DFT results

single In adatom at an A step (with a square microfacet) of Pd(111) by transition-state theory on PBEsol (remark: the same calculation in r2SCAN+rVV10 missed its lab check on barriers) -> on-terrace surface-diffusion hopping rate per path at 25 °C 3.6e+10 s⁻¹